A Zn atom (bonded to 3 O; to 4 O without the defect; 1.70 Å from the defect) at an O vacancy (charge 0; the missing O was bonded to 2 In and 2 Zn; nearest metals Zn at 1.7 Å, In at 2.0 Å, Zn at 2.3 Å, In at 2.5 Å and In at 3.2 Å) in amorphous In-Ga-Zn oxide (In:Ga:Zn = 3:1:2) was studied in r²SCAN (remark: such values missed their lab check; a learned potential made the glass; it may ionize in a larger cell), where its nuclear quadrupole coupling constant C_Q of ⁶⁷Zn equals 21.5 MHz and its electric-field-gradient (EFG) asymmetry η equals 0.43.

Within HSE06 on r2SCAN geometries, a Zn atom (bonded to 4 O; 2.66 Å from the defect) at an O vacancy holding two H (charge +2; as one H on metal and a hydroxyl; the missing O was bonded to 4 In; nearest metals In at 2.3 Å, In at 2.3 Å, In at 2.3 Å, In at 2.6 Å and Ga at 3.6 Å) in a-InGaZnO4 (low density, 5.53 g/cc) (remark: such values missed their lab check; a learned potential made the glass; the sign means little, as η is near 1) is found to have a nuclear quadrupole coupling constant C_Q of ⁶⁷Zn of -10.5 MHz.

A Zn atom (with a share of the trapped electrons; neighbours O at 1.95, 1.99 and 2.07 Å; nearest metal In at 2.67 Å; 1.75 Å from the defect) at an O vacancy holding one H (charge -1; as H on metal; the missing O was bonded to 3 Ga; nearest metals In at 1.6 Å, Zn at 1.7 Å, In at 2.6 Å, Ga at 2.7 Å and Zn at 3.9 Å) in amorphous In-Ga-Zn oxide (In:Ga:Zn = 1:2:1) was studied in HSE06 on r2SCAN geometries (remark: such values missed their lab check; a learned potential made the glass; metals trap two of the electrons, and in HSE06 such forms are almost never as stable as charge +1), where its nuclear quadrupole coupling constant C_Q of ⁶⁷Zn equals 17.3 MHz and its electric-field-gradient (EFG) asymmetry η equals 0.26.

Within LAK on r2SCAN geometries, a Zn atom (bonded to 4 O and 1 H; to 4 O without the defect; 1.96 Å from the defect) at interstitial H (charge -1; as H on metal; nearest metals Ga at 1.6 Å, Zn at 2.0 Å, Zn at 2.8 Å, Zn at 2.9 Å and Zn at 3.1 Å) in a-GaZnO (Ga:Zn = 1:5) (remark: such values missed their lab check; a learned potential made the glass; usually not the lowest form at this charge; includes a lasting rearrangement of the glass) is found to have a nuclear quadrupole coupling constant C_Q of ⁶⁷Zn of 20.2 MHz.

Within LAK on r2SCAN geometries, a Zn atom (bonded to 4 O; 3.93 Å from the defect) at an O vacancy (charge 0; the missing O was bonded to 1 In, 1 Ga and 2 Zn; nearest metals Ga at 1.7 Å, Zn at 1.7 Å, In at 1.8 Å, Zn at 2.3 Å and In at 3.4 Å) in amorphous In-Ga-Zn-O (In:Ga:Zn = 1:1:2) (remark: such values missed their lab check; a learned potential made the glass) is found to have a nuclear quadrupole coupling constant C_Q of ⁶⁷Zn of -15.1 MHz.

Within HSE06 on r2SCAN geometries, a Zn atom (bonded to 4 O; 3.46 Å from the defect) at an O vacancy (charge +2; the missing O was bonded to 4 In; nearest metals In at 2.1 Å, In at 2.2 Å, In at 2.4 Å, In at 2.8 Å and Zn at 3.0 Å) in a-InZnO (In:Zn = 1:2) (remark: such values missed their lab check; a learned potential made the glass; includes a lasting rearrangement of the glass; the sign means little, as η is near 1) is found to have a nuclear quadrupole coupling constant C_Q of ⁶⁷Zn of 18.9 MHz.

Within r²SCAN, a Zn atom (bonded to 4 O; 3.43 Å from the defect) at an O vacancy (charge +2; the missing O was bonded to 2 In and 2 Zn; nearest metals Zn at 2.4 Å, In at 2.4 Å, In at 2.4 Å, Zn at 2.9 Å and Zn at 3.4 Å) in amorphous In-Ga-Zn-O (In:Ga:Zn = 1:1:4) (remark: such values missed their lab check; a learned potential made the glass) is found to have a nuclear quadrupole coupling constant C_Q of ⁶⁷Zn of 6.8 MHz and an electric-field-gradient (EFG) asymmetry η of 0.39.

Within HSE06 on r2SCAN geometries, a Zn atom (bonded to 4 O; to 5 O without the defect; 2.11 Å from the defect) at an O vacancy (charge +2; the missing O was bonded to 1 In, 1 Ga and 2 Zn; nearest metals Zn at 2.1 Å, Zn at 2.1 Å, In at 2.4 Å, Ga at 2.6 Å and In at 3.0 Å) in amorphous In-Ga-Zn-O (In:Ga:Zn = 2:1:3) (remark: such values missed their lab check; a learned potential made the glass) is found to have a nuclear quadrupole coupling constant C_Q of ⁶⁷Zn of -26.5 MHz.

A Zn atom (bonded to 5 O; to 4 O without the defect; 2.82 Å from the defect) at interstitial H (charge +1; as a hydroxyl; nearest metals Zn at 2.2 Å, Zn at 2.3 Å, In at 2.7 Å, In at 2.7 Å and In at 2.8 Å) in amorphous In-Ga-Zn-O (In:Ga:Zn = 4:1:1) was studied in r²SCAN (remark: such values missed their lab check; a learned potential made the glass; includes a lasting rearrangement of the glass), where its nuclear quadrupole coupling constant C_Q of ⁶⁷Zn equals 15.2 MHz and its electric-field-gradient (EFG) asymmetry η equals 0.40.

A Zn atom (bonded to 4 O; 3.20 Å from the defect) at an O vacancy (charge +2; the missing O was bonded to 3 In and 1 Zn; nearest metals Zn at 2.1 Å, In at 2.5 Å, In at 2.8 Å, In at 2.9 Å and Zn at 3.2 Å) in amorphous In-Ga-Zn-O (In:Ga:Zn = 5:1:3) was studied in HSE06 on r2SCAN geometries (remark: such values missed their lab check; a learned potential made the glass; includes a lasting rearrangement of the glass), where its nuclear quadrupole coupling constant C_Q of ⁶⁷Zn equals -8.1 MHz.

A Zn atom (bonded to 4 O at 1.88 to 2.30 Å) in amorphous In-Zn oxide (In:Zn = 1:1) (defect-free, quenched sample 2) was studied in HSE06 on r2SCAN geometries (remark: such values missed their lab check; a learned potential made the glass), where its nuclear quadrupole coupling constant C_Q of ⁶⁷Zn equals 30.7 MHz.

A Zn atom (bonded to 3 O; to 4 O without the defect; 2.88 Å from the defect) at interstitial H (charge -1; as a hydroxyl; nearest metals Zn at 2.5 Å, Ga at 2.5 Å, In at 2.6 Å, Zn at 2.6 Å and Zn at 2.9 Å) in amorphous In-Ga-Zn oxide (In:Ga:Zn = 1:3:6) was studied in LAK on r2SCAN geometries (remark: such values missed their lab check; a learned potential made the glass; metals trap two of the electrons, and in HSE06 such forms are almost never as stable as charge +1; includes a lasting rearrangement of the glass), where its nuclear quadrupole coupling constant C_Q of ⁶⁷Zn equals 21.8 MHz.

Within HSE06 on r2SCAN geometries, a Zn atom (bonded to 4 O; 3.04 Å from the defect) at interstitial H (charge +1; as a hydroxyl; nearest metals In at 2.6 Å, In at 2.7 Å, Zn at 2.7 Å, Zn at 2.8 Å and Zn at 3.0 Å) in amorphous In-Ga-Zn-O (In:Ga:Zn = 2:1:2) (remark: such values missed their lab check; a learned potential made the glass) is found to have a nuclear quadrupole coupling constant C_Q of ⁶⁷Zn of -22.8 MHz.

Within HSE06 on r2SCAN geometries, a Zn atom (neighbours O at 1.97, 1.98 and 2.06 Å; H at 1.65 Å; nearest metal Ga at 2.93 Å; 1.65 Å from the defect) at interstitial H (charge -1; as H on metal; nearest metals Zn at 1.7 Å, Zn at 1.9 Å, Ga at 2.4 Å, Ga at 3.2 Å and Zn at 3.3 Å) in a-GaZnO (Ga:Zn = 1:1) (remark: such values missed their lab check; a learned potential made the glass; usually not the lowest form at this charge) is found to have a nuclear quadrupole coupling constant C_Q of ⁶⁷Zn of 26.2 MHz and an electric-field-gradient (EFG) asymmetry η of 0.30.

Within LAK on r2SCAN geometries, a Zn atom (bonded to 4 O; 2.78 Å from the defect) at interstitial H (charge -1; as a hydroxyl; nearest metals In at 2.6 Å, In at 2.8 Å, Zn at 2.8 Å, In at 2.9 Å and Zn at 3.0 Å) in amorphous In-Ga-Zn oxide (In:Ga:Zn = 4:2:3) (remark: such values missed their lab check; a learned potential made the glass; it may ionize in a larger cell; metals trap two of the electrons, and in HSE06 such forms are almost never as stable as charge +1; the sign means little, as η is near 1) is found to have a nuclear quadrupole coupling constant C_Q of ⁶⁷Zn of 20.0 MHz.

A Zn atom (bonded to 4 O; 2.12 Å from the defect) at an O vacancy (charge +2; the missing O was bonded to 4 Zn; nearest metals Zn at 2.1 Å, Zn at 2.4 Å, Zn at 2.5 Å, Zn at 2.9 Å and Ga at 3.0 Å) in a-GaZnO (Ga:Zn = 1:2) was studied in HSE06 on r2SCAN geometries (remark: such values missed their lab check; a learned potential made the glass; includes a lasting rearrangement of the glass; the sign means little, as η is near 1), where its nuclear quadrupole coupling constant C_Q of ⁶⁷Zn equals 23.5 MHz.